Simulation summary

- thermal ALD of Ru on Ru(10-15) from Ru(dmbd)(CO)3, then H2, doses: 10 Pa for 2 s then 100 Pa for 10 s, with 5 s purges, dmbd: 2,3-dimethylbutadiene: a mean-field microkinetic model on r²SCAN+rVV10//rev-vdW-DF2 (worse than guessing on published processes) (remark: this model missed its lab check; every site acts as a step edge in the model; the precursor already loosens a ligand as it lands; the model has no sink for the precursor's carbon, so any that stays limits growth; no growth of Ru; that may be false, as this functional puts deposition too far uphill; a gap in growth may be false, as a full layer can jam in the model) net Ru growth per cycle (200 °C) 0.0062 atoms/nm²